Task: estimate the r²SCAN+rVV10 result for MoSi₂ (001) on top of PtP₂ (110) (remark: this method failed a lab check: work of separation).
Answer: work of separation 2.69 J/m²

Task: estimate the r²SCAN+rVV10 result for Ga₂AsP (100) [zincblende (110)] on top of KYS₂ (101̄4).
Answer: work of separation 0.672 J/m², shortest distance across 2.43 Å and interface dipole 1.44 eV

Task: estimate the r²SCAN+rVV10 result for Cu(111) on TiO2(001) (anatase structure) (remark: this method failed a lab check: a work of adhesion's change between two substrates).
Answer: work of separation 1.11 J/m², work of adhesion (at most twice the metal's surface energy) 1.11 J/m² and contact angle 114 degrees

Task: estimate the r²SCAN+rVV10 with HSE06 band edges result for Sc₄C₃ (110) grown on CsCl (110).
Answer: valence offset (film less substrate) 6.09 eV and conduction offset (film less substrate) 0.467 eV

Q: What does r²SCAN+rVV10 give for MoP (0001) on top of monoclinic MoO₂ (101̄), lattice match 2?
A: The work of separation is 3.49 J/m², the shortest distance across is 1.93 Å and the contact potential is -0.571 eV.

Q: What does r²SCAN+rVV10 with HSE06 band edges give for PtP₂ (110) grown on SrBiO₃ (010)?
A: The valence offset (film less substrate) is 0.118 eV and the conduction offset (film less substrate) is 0.785 eV.

Q: What does r²SCAN+rVV10 give for tetragonal YSi₂ (001) on top of ZnGeP₂ (110), lattice match 2?
A: The shortest distance across is 2.20 Å and the interface dipole is -0.337 eV.

Q: What does r²SCAN+rVV10 give for Na (110) on top of TaB₂ (101̄1)?
A: The work of separation is 1.20 J/m², the shortest distance across is 2.65 Å and the contact potential is -1.66 eV.

Q: What does r²SCAN with HSE06 band edges give for AgCd on amorphous ZrO2 (remark: a learned potential made the glass; doubtful)?
A: The hole barrier is 3.96 eV.

Task: estimate the HSE06 + SOC result for the GaP–AlₓGa₁₋ₓP (x = 0.875) heterointerface, strained to GaP (110).
Answer: electron barrier from the first layer into the second -0.530 eV, hole barrier from the first layer into the second 0.503 eV, theoretical first layer's gap 2.22 eV and theoretical second layer's gap 2.19 eV

Task: estimate the r²SCAN+rVV10 result for ScSb (100) on top of Sr₂TiO₄ (001) (remark: this method failed a lab check: work of separation).
Answer: work of separation 0.811 J/m²

Q: What does r²SCAN+rVV10 give for YCuO₂ (112̄0) on top of BaHfN₂ (001)?
A: The work of separation is 1.50 J/m², the shortest distance across is 1.91 Å and the interface dipole is 1.36 eV.

Task: estimate the HSE06 + SOC result for the ZnTe–Zn₀.₁₈₇₅Mg₀.₈₁₂₅Se₀.₅Te₀.₅ heterointerface, strained to ZnTe (001).
Answer: electron barrier from the first layer into the second -0.189 eV, hole barrier from the first layer into the second 0.878 eV, theoretical first layer's gap 1.99 eV and theoretical second layer's gap 2.68 eV

Task: estimate the r²SCAN with HSE06 band edges result for V on InGaAs₂ (110) (remark: this method failed a lab check: a barrier's change between two contacts on one III–V crystal; this method failed a lab check: a barrier's change between two nitrides or other such compounds on Si or Ge).
Answer: electron barrier 0.00273 eV and hole barrier 0.516 eV

Task: estimate the r²SCAN+rVV10 result for Pt (111) on top of Co₂Si (001).
Answer: work of separation 4.38 J/m², shortest distance across 2.37 Å and contact potential 1.09 eV

Q: What does r²SCAN+rVV10 give for P-421m BaS3(100) on P63/mmc MoSe2(0001)?
A: The work of separation is 0.252 J/m², the shortest distance across is 3.06 Å and the interface dipole is -0.0317 eV.